Computed values

Compound, Symmetry, Case, Theory, Remark, Result
beta-gallium(III) oxide, "C2/m, No. 12", "hydrogen–zinc defect pair (H_i–Zn_Ga), Ga site with O coordination number 4 and average bond distance 1.84 Å, supercell moment 1 μB for charge +1, 0 μB for charge 0", r²SCAN, -, "generalized coordinate change ΔQ, charge states +1/0 1.73 amu^½ Å; maximum atomic displacement between charge states +1 and 0 0.17 angstrom"
ordered Hf0.5Zr0.5O2, "Pc, No. 7", "lanthanum-for-zirconium substitution (LaZr), N↑ − N↓ equivalent to 1 μB at q = 0 and 0 μB at q = -1", r²SCAN, the same atoms are lower as another defect, "generalized coordinate change ΔQ, charge states 0/-1 2.53 amu^½ Å; maximum atomic displacement between charge states 0 and -1 0.20 angstrom"
baddeleyite-type hafnia, -, "indium–fluorine defect pair (InHf–FO), O site with Hf coordination number 3 and average bond distance 2.08 Å, supercell moment 1 μB for charge -1, 0 μB for charge -2", HSE, one charge is never the lowest (negative U); it has rearranged away from the named sites, "generalized coordinate change ΔQ, charge states -1/-2 13.03 amu^½ Å; maximum atomic displacement between charge states -1 and -2 1.72 angstrom"
α-quartz silicon dioxide, -, "vacancy–magnesium defect pair (VO–MgSi), spin state with total moment 0 μB for defect charge 0 and 1 μB for defect charge -1, metastable form of the defect at charge -1", r²SCAN, -, "generalized coordinate change ΔQ, charge states 0/-1 10.36 amu^½ Å; maximum atomic displacement between charge states 0 and -1 1.02 angstrom"